Computed values

interstitial H in amorphous InGaZnO4 of low density (5.24 g/cm³), 168-atom sample no. 7, Fermi level at the conduction band minimum, against ½H2; HISS (remark: a learned potential made the glass; not checked against measurements); minimum formation energy among the sites for charge +1 -0.97 eV; minimum E_form over sites (q = -1, non-hydride structures omitted at q = -1) -0.11 eV
N located at the Σ5 (001) twist grain boundary of fcc Ir, lowest-energy interstitial site, one solute atom per 0.74 nm²; DFT-r2SCAN (remark: this method missed its lab check); segregation energy with respect to the interstitial solute in bulk Ir (negative if bound) -1.57 eV
amorphous InZnO_x (In/Zn = 1/2), O atom (bonded to 2 In and 2 Zn; 3.48 Å from the defect) at an O vacancy (charge +2; the missing O was bonded to 2 In and 2 Zn; nearest metals In at 2.2 Å, Zn at 2.2 Å, In at 2.3 Å, Zn at 2.8 Å and Zn at 3.4 Å); LAK on r2SCAN geometries (remark: such values missed their lab check; a learned potential made the glass); electric quadrupole coupling constant C_Q of the O-17 nucleus 1.74 MHz
gas-phase ligand exchange MgCp2 + AlCl3 → MgCpCl + AlCpCl2; CCSD(T)//ωB97X-D3(BJ) (remark: not checked against measurements); ΔHr(T = 298 K) 33.3 kJ/mol